Compound & Case & Method & Remark & Result \\
\hline
process e⁻ + Sn(SH) → Sn⁻ + SH (DEA, gas phase) & - & PBE0-D3(BJ)//ωB97X-D3(BJ) & not checked against measurements & thermochemical reaction threshold ΔE(0 K) 1.77 eV \\
third transition state in the aqueous cleavage of the B-O bond of B(OH)F-OSi(OH)3 (a cluster model of borosilicate glass) by water (helped by H3PO4) & 3 further explicit waters, etchant at 1 mol/L, associative path; at this point: B-O breaks and H transfer & B3LYP-D4/C-PCM & - & r(B–O_leaving) 1.942 Å; magnitude of the unstable-mode frequency 211 cm^-1 \\
the reaction CCH2CH2CCCHCHC* + O* → CCHCH2CCCHCHC* + OH* on Ru(0001) & - & harmonic transition-state theory on RPBE//rev-vdW-DF2 & - & log10 k_fwd (s⁻¹ per site, unit coverages) at 200 °C -3.4; log10 k_fwd (s⁻¹ per site, unit coverages) at 300 °C -0.4; log10 k_fwd (s⁻¹ per site, unit coverages) at 400 °C 1.6; log10 of the reverse rate constant in s⁻¹ at 300 °C, per site at unit coverages 5.0 \\
adsorbed NH2 on the Ni/Si-terminated (111) surface of NiSi & A = 1.16 nm² & r2SCAN+rVV10//rev-vdW-DF2 & not checked against measurements; the surface itself rearranges & average formation energy per adsorbed species at 12.1 per square nanometre, relative to NH3 and H2 in the gas phase -0.48 eV \\